| Formula | Symmetry | System | Functional | Remark | Result |
|---|---|---|---|---|---|
| Ni deposition on an Ni(111) substrate by thermal ALD with sequential exposures to Ni(CO)4 and then O2 | - | doses: 10 Pa for 2 s then 100 Pa for 10 s, with 5 s purges | a mean-field microkinetic model on r2SCAN+rVV10//rev-vdW-DF2 (worse than guessing on published processes) | this model missed its lab check; the growth of metal is probably false, as such processes give oxides; the model has no sink for the precursor's carbon, so any that stays limits growth; saturation is unsure, as dense layers rebuild the surface; unlimited, CVD-like growth from an endless supply of gas, with solid C favoured | net Ni growth per cycle at 200 °C 870 atoms/nm²; net Ni growth per cycle at 300 °C 64000 atoms/nm²; net Ni growth per cycle at 400 °C 160000 atoms/nm² |
| HfAl3 | I4/mmm | unsupported 0.81-nm-thick nanosheet with (101) faces, made, D0₂₂ structure, 9 atomic layers, Al-terminated on both faces with the cut 0.90 Å above the next Al layer, 300 K, current along [010] | RPBE on rescaled r2SCAN geometries | not checked against measurements; partly reconstructed from the ideal cut | width-normalized ballistic conductance 3.41 G₀/nm; ballistic Landauer conductance per cross-sectional area G/A 0.323 ×10¹⁵ S/m²; ballistic conductance per unit area normalised by its bulk value 0.633; electrical conductivity normalized to the bulk value for the same constant relaxation time 0.549 |
| SiH(NMe2)3 adsorbed on GaN(0001), with NH2 on three in four of the top Ga atoms and NH3 on the rest | - | associative (non-dissociative) adsorption at 0.95 nm⁻² | r2SCAN+rVV10 | the slab has an unscreened polarization field | deformation energy of the surface 0.01 eV; adsorbate preparation energy 0.04 eV; interaction energy of the deformed adsorbate and surface -0.66 eV; E_ads,nl (nonlocal dispersion part of the adsorption energy) -0.46 eV |
| diamond (carbon) | - | substitutional Na dopant (Na_C), spin magnetic moments of 3 and 2 μB in charge states 0 and -1, respectively | HISS | the spin is unsure; such values missed their lab check | vertical transition energy for radiative electron capture, initial charge state 0 2.15 eV; vertical photoionization energy for electron emission from charge state -1 2.49 eV; photon energy of vertical emission on hole capture at charge -1, if radiative 3.53 eV; Franck-Condon photoionization energy for hole release from charge 0 3.87 eV |
| layered hexagonal (held flat) AlN with Mg on 25% of the cation sites and W on 8.33% of the cation sites | - | stress-free, one quasi-random Al32Mg12W4N48 cell | PBEsol | not checked against measurements | cell parameter a 3.405 Å; lattice constant c 4.207 Å |
| amorphous SiO2 with 4.1 × 10¹⁴ OH groups/cm² | - | reaction O-H* + O-La(C5H5)2* → (O)2La(C5H5)* + CpH (later ligand exchange; following O-H* + LaCp3 → O-La(C5H5)2* + CpH; the grafted La is bonded to one O and two OH of the surface), lateral cell size 1.45 nm² | rev-vdW-DF2//r2SCAN+rVV10 | not checked against measurements; one patch of a glass that a learned potential made | ΔE_rxn (to separated products) 0.73 eV; ΔE to the adsorbed products (before desorption) -0.05 eV; E_des of the gas-phase product 0.78 eV |
| amorphous In-Ga-Zn oxide (In:Ga:Zn = 3:2:1) | - | O atom (bonded to 1 In and 2 Ga at 1.79 to 2.12 Å) (the higher in coupling of 2 such), defect-free, quenched sample 4 | r2SCAN | such values missed their lab check; a learned potential made the glass | ¹⁷O quadrupole coupling C_Q (eQV_zz/h) 6.46 MHz; ηQ 0.21 |
| Ge4Se3S | P-1 | Te on S's site, an ordered alloy, with the pure elements as reservoirs | HSE06 | not checked against measurements | defect formation energy at mid-gap 0.56 eV; lowest-formation-energy charge state at midgap 0.00 e; formation energy at the VBM for charge state 0 0.56 eV |
| a-InGaZnO (In:Ga:Zn = 5:1:6) | - | Zn atom (neighbours O at 1.97, 1.99 and 2.03 Å; H at 1.54 Å; nearest metal Zn at 2.97 Å; 1.54 Å from the defect) at an O vacancy with one H 2.6 Å away (charge -1; as H on metal; the missing O was bonded to 2 In and 2 Zn; the metals nearest to the vacant site are In at 1.6 Å, In at 1.9 Å, Zn at 2.6 Å, Zn at 2.7 Å and Zn at 2.9 Å) | HSE06 on r2SCAN geometries | such values missed their lab check; a learned potential made the glass; it may ionize in a larger cell; metals trap two of the electrons, and in HSE06 such forms are almost never as stable as charge +1 | C_Q(⁶⁷Zn) -26.4 MHz; ηQ 0.31 |
| monoclinic hafnium dioxide | P2_1/c | C–Y defect pair (C_O–Y_Hf), charge 0, spin 1/2, on the O site with 3 Hf at a mean 2.08 Å, about C1 symmetry, nucleus: O with 1 C at 1.47 Å and 3 Hf at 2.22 Å, 1.47 Å from the atom with the most spin | PBEsol on HSE06 geometries | - | isotropic part of the ¹⁷O hyperfine tensor -4.38 MHz; electron–nuclear dipolar coupling constant T for ¹⁷O (A∥ = A_iso + 2T) -11.5 MHz; electric quadrupole interaction constant eQV_zz/h of O-17 -6.99 MHz; net spin within the atom's Voronoi cell 0.072 electrons |
| I adatom on Ni/Si-terminated NiSi(111) with 7.8 Ni per nm² preadsorbed | - | lateral cell area: 1.16 nm² | rev-vdW-DF2 | - | d(I_ads–Ni_surf), shortest 2.53 Å |
| an O vacancy in amorphous In-Nb oxide (In:Nb = 5:1) | - | - | r2SCAN | a learned potential made the glass; not checked against measurements; the RPA puts such levels lower in energy; single trapped electrons weren't searched, and may be lower in hybrids; some of its traps are shallow in r2SCAN, and may ionise in a larger cell; at some sites another trap is over 1 eV lower | standard deviation of the (+2/0) charge transition level over sites 0.39 eV; standard deviation of the (+2/0) charge transition level over sites, after any downhill hop in each charge state 0.47 eV |